DFT results

According to mBEEF, trigonal InAl$_{5}$P$_{3}$Sb$_{3}$ [P3m1] (under biaxial strain of +1.6% in the (0001) plane, other dimensions fixed) has an E$_{strain}$ of 5.995 meV per atom and a mean biaxial stress (tension positive) of 2.330 GPa.
According to r²SCAN, monoclinic La$_{2}$TaNbO$_{8}$ [C2] (biaxially strained by +1.6% in the (100) plane) has an E$_{strain}$ of 2.757 meV per atom and a mean biaxial stress (tension positive) of 1.928 GPa.
According to PET-OMAD-S (machine-learned potential), HfTa4C3N [Cm] (+1% uniaxial strain along [100], other dimensions held) has an E$_{strain}$ of 1.591 meV per atom and a uniaxial stress (+ tensile, − compressive) of 4.153 GPa.
At the r²SCAN level, monoclinic BaSrZr$_{2}$As$_{4}$O$_{16}$ [C2/m] (shear strain of +3.6% between the [010] and [001] directions) shows an E$_{strain}$ of 1.882 meV per atom and a τ$_{shear}$ of 1.072 GPa.
At the PET-OMAD-S (machine-learned potential) level, RhAuCu4 [Pmmm] (+1.5% biaxial strain in the (001) plane) shows an E$_{strain}$ of 3.204 meV per atom and a mean biaxial stress (tension positive) of 2.696 GPa.
At the CHGNet 0.3.0 (machine-learned potential) level, rhombohedral AgCO$_{3}$ [R-3c] (biaxially strained by +3% in the (0001) plane) shows an E$_{strain}$ of 4.330 meV per atom and a mean biaxial stress (tension positive) of 2.273 GPa.
According to r²SCAN, 21H-SiC (biaxially strained by +1% in the (0001) plane) has an E$_{strain}$ of 3.923 meV per atom and a mean biaxial stress (tension positive) of 5.969 GPa.
At the r²SCAN level, karrooite (MgTi$_{2}$O$_{5}$) [Cmcm] (shear strain of +5.4% between the [010] and [100] directions) shows an E$_{strain}$ of 5.722 meV per atom and a τ$_{shear}$ of 2.995 GPa.
According to PET-OMat-S (machine-learned potential), Rb2CoF4 [I4/mmm] (-2% uniaxial strain along [110]) has an E$_{strain}$ of 1.314 meV per atom and a uniaxial stress (+ tensile, − compressive) of -1.219 GPa.
According to PET-OMat-S (machine-learned potential), tetragonal HfZrO$_{4}$ [P-4m2] (biaxially strained by +2.4% in the (001) plane) has an E$_{strain}$ of 21.58 meV per atom and a mean biaxial stress (tension positive) of 12.10 GPa.
At the SevenNet-0 (machine-learned potential) level, rhombohedral Ca$_{4}$Ni$_{4}$Si$_{3}$Ge [R3] (under biaxial strain of +4.5% in the (0001) plane, other dimensions fixed) shows an E$_{strain}$ of 32.90 meV per atom and a mean biaxial stress (tension positive) of 5.461 GPa.
At the CHGNet 0.3.0 (machine-learned potential) level, orthorhombic ZnInPO [Pmc2$_{1}$] (uniaxial strain ε = -2.25% along [100]) (remark: doubtful: it relaxed to a cell whose proportions differ from the given one's by over 8%) shows an E$_{strain}$ of 1.070 meV per atom and a uniaxial stress (+ tensile, − compressive) of -0.798 GPa.
At the r2SCAN+D3(BJ) level, trigonal Cr$_{2}$S$_{3}$Se [P3m1] (under biaxial strain of +1% in the (0001) plane, other dimensions fixed) shows an E$_{strain}$ of 2.623 meV per atom and a mean biaxial stress (tension positive) of 2.518 GPa.
According to GGA-PBEsol, orthorhombic La$_{2}$Au$_{4}$Zn$_{2}$AlGa [C222] (shear strain of +1.8% between the [100] and [010] directions) has an E$_{strain}$ of 0.649 meV per atom and a τ$_{shear}$ of 0.560 GPa.
At the GGA-PBEsol level, cubic AgCd [Pm-3m] (biaxially strained by +2.25% in the (001) plane) (remark: doubtful) shows an E$_{strain}$ of 1.145 meV per atom.
According to SevenNet-0 (machine-learned potential), cubic TaPt$_{3}$ [Pm-3m] (biaxially strained by -2% in the (110) plane) has an E$_{strain}$ of 11.34 meV per atom and a mean biaxial stress (tension positive) of -5.642 GPa.